We ran HSE06 on Y2Sc2CSb2 (I4/mmm) and found that its density of states within about 0.4 eV of the Fermi energy is 0.626 states/eV per atom.
When hafnium on the niobium site (HfNb) in TaNbMoP3 (No. 38) (on 1 of 5 sublattice sites) is calculated with BEEF-vdW, the density of states within about 0.4 eV of the Fermi energy is 0.292 states/eV per atom.
When a neutral Y-on-Al antisite in YPd2Al (P63/mmc) (32-atom cell) is calculated with PBEsol, the density of states within about 0.4 eV of the Fermi energy is 0.539 states/eV per atom.
When silicon on the arsenic site (SiAs) (4-fold site) in LaIrRhAs2 (No. 67) (on 1 of 12 sublattice sites) is calculated with HSE06, the density of states within about 0.4 eV of the Fermi energy is 0.427 states/eV per atom.
When AuNi5Te8 (No. 119) is calculated with LDA, the density of states within about 0.4 eV of the Fermi energy is 0.635 states/eV per atom.
We ran optB86b-vdW on Sr substituting for Ca in CaYS2 (P63/mmc) (1 in 8) and found that its density of states within about 0.4 eV of the Fermi energy is 0.354 states/eV per atom.
We ran r2SCAN+rVV10 on a neutral silver-on-rhodium antisite defect (AgRh) in Mg4Rh2Ag3 (No. 164) (supercell of 36 atoms) and found that its density of states within about 0.4 eV of the Fermi energy is 0.299 states/eV per atom.
When lead on the gallium site (PbGa) in Mn3Ga (No. 11) (on 1 of 8 sublattice sites) is calculated with PBEsol (remark: doubtful), the density of states within about 0.4 eV of the Fermi energy is 1.100 states/eV per atom, the spin polarization near the Fermi level is -1.24 %, the net spin magnetisation per cell is 0.379 μB and the maximum local spin moment is 2.488 μB.
When Sn substituting for Pd in TaPd2 (Immm) (1 in 18) is calculated with AM05, the density of states within about 0.4 eV of the Fermi energy is 0.542 states/eV per atom.
We ran r2SCAN on copper on the platinum site (CuPt) (site 1 of 4) in CoPt7Ni6 (No. 12) (on 1 of 21 sublattice sites) and found that its density of states within about 0.4 eV of the Fermi energy is 0.908 states/eV per atom, its spin polarization near the Fermi level is -57.41 % and its maximum local spin moment is 2.277 μB.
When Nb6SnPb (No. 200) is calculated with r2SCAN, the density of states within about 0.4 eV of the Fermi energy is 1.111 states/eV per atom, the highest phonon frequency at q = 0 for the cell used in the calculation is 197.1 cm-1 and the energy of mixing ΔE_mix (reference states: Nb3Sn and Nb3Pb, both in space group Pm-3n) is -1.455 meV atom⁻¹.
When copper on the zinc site (CuZn) in ZnGeH6 (No. 148) (on 1 of 4 sublattice sites) is calculated with MS-B86bl, the density of states within about 0.4 eV of the Fermi energy is 0.104 states/eV per atom.